DFT results

the reaction MoO2Br2(g) + 3/8 (CH3)2NNH2(g) → Mo(s) + 3/4 CO2(g) + 3/8 N2(g) + 2 HBr(g) + 1/2 H2O(g)
functional: ωB97M(2) with measured sublimation enthalpies
remark: the same calculation in ωB97M-V missed its lab check
change in enthalpy on reaction, ΔH, at 298 K: 0.41 eV

V_O–Cl complex near the a-SiO2/a-InGaZnO4 interface, model 2, depth in a-SiO2 = 1.7 Å, relative to interface 1
functional: TASK
remark: one site in one model; shallow levels aren't counted; a nearby site is lower; a lower state of another sort isn't counted
equilibrium charge state over the entire bandgap of amorphous InGaZnO4: 1 e

Hf in place of one Si atom 0.5 Å below the Si-terminated tetragonal MoSi2(112) surface
functional: rev-vdW-DF2
height of the hafnium atom over the uppermost atoms of the pristine surface: -0.35 Å
distance of Hf from the ideal lattice position: 0.43 Å
Hf–Si nearest-neighbour distance: 2.56 Å
Hf–Mo nearest-neighbour distance: 2.77 Å
net charge on hafnium (Bader partitioning): 1.22 e
maximum atomic displacement d_max in the host: 0.53 Å

SiCl4 on a fluorinated rutile SnO2(110) slab with 4.7 terminal and 4.7 bridging F per square nanometre, non-dissociative adsorption, θ = 0.78 nm⁻²
functional: ωB97M-V//r2SCAN+rVV10
remark: not checked against measurements; depends on the slab's thickness; at best metastable, as a reacted form is lower in r2SCAN+rVV10
ΔE_ads (negative means binding): -0.46 eV

TiBr2 (space group P-3m1)
functional: RPBE//rev-vdW-DF2
remark: has imaginary modes; open d shells are described poorly without a U; only collinear orders in a small cell were searched
total magnetic moment per formula unit: 1.35 μB
max. atomic moment: 1.16 μB

diamond-cubic Ge (space group Fd-3m), vacancy of Ge next to interstitial H, net spin 1 μB at charge -2 and 0 μB at charge -3
functional: HISS
remark: such values missed their lab check
vertical photoluminescence energy for electron capture at charge -2: 0.08 eV
E_opt (vertical), electron photoionization to the conduction band from charge -3: 0.36 eV
vertical emission energy for radiative hole capture at charge state -3: 0.71 eV
vertical absorption energy for exciting a valence band electron to the defect at charge -2: 0.99 eV

α-quartz O2Si, silicon–oxygen divacancy (VSi–VO), in the q = 0 charge state
functional: r²SCAN
remark: such values missed their lab check; the pair came apart as it relaxed
initial-state ΔBE(O 1s) vs. defect-free crystal (single atom at r = 0.9 Å from defect center): 0.15 eV
initial-state ΔBE(O 1s) vs. defect-free crystal (single atom at r = 2.3 Å from defect center): 1.64 eV
initial-state ΔBE(O 1s) vs. defect-free crystal (single atom at r = 2.5 Å from defect center): 0.19 eV
initial-state ΔEB(O 1s), defective minus perfect crystal, for a single atom 2.7 Å from the defect centre (lower signed value of 2 site types there): -0.07 eV
initial-state O 1s core-level shift (CLS, binding-energy scale) from pristine bulk for one atom in the shell 2.7 Å from the defect center, higher in value of the shell's 2 site classes: 1.55 eV
initial-state ΔBE(O 1s) vs. defect-free crystal (single atom at r = 2.8 Å from defect center): -0.28 eV

CH3CH2CH2CH adsorbed on Co/Si-terminated CoSi(100)
functional: RPBE//rev-vdW-DF2
remark: the same calculation in rev-vdW-DF2 missed its lab check
reaction energy of formation from gaseous CH4 and gaseous H2: 3.62 eV

monoclinic HfO2(-111) hydroxylated to 2.3 bridged and 2.3 terminal OH groups/nm², surface O atom (bonded to 3 Hf, and to Zr of the adsorbate; 1.3 Å below the adsorbate-free surface's top heavy atom) beside reacted ZrCl4 (split into Cl3Zr (on Hf and O) and Cl (on Hf)), adsorption density 0.76 nm⁻²
functional: HSE06 ΔSCF on r2SCAN+rVV10 geometries
remark: its lab check passed, but had no case like this; other products may be lower
EB(O 1s) (adsorbate-free surface E_vac = 0, calibrated to one experimental line): 535.66 eV
O 1s core-level shift with respect to the substrate line: 0.46 eV

gaseous AsHPh⁺, singlet, cation of: hydrido(phenyl)arsenic
functional: ωB97X-D3(BJ)
zero-point energy correction: 2.715 eV

aqueous conversion of [Pb(C2H6O7P2)(H2O)3] (roughly square pyramidal, singlet, ligand bound by 2 phosphoryl O, protonated at alcohol O and phosphoryl O ×2) to [Pb(C2H6O7P2)(H2O)] (trigonal pyramidal, singlet, ligand bound by 2 phosphoryl O, protonated at alcohol O and phosphoryl O ×2), balanced by liquid water; ligand, in any protonation state: 1-hydroxyethane-1,1-diphosphonate
functional: r2SCAN-D4/SMD//B3LYP-D4 with no outer waters
remark: not checked against measurements
standard Gibbs energy difference (products − reactants) at 25 °C: -3.2 kJ/mol

Cl adsorbed on clean AlN(10-10), coverage 2.2 nm⁻², reaction Cl(g) → Cl(surface), surface area of 0.93 nm² per cell
functional: HSE06//r2SCAN+rVV10
remark: not checked against measurements
ΔEr averaged over coverage from 0 to this value: -2.94 eV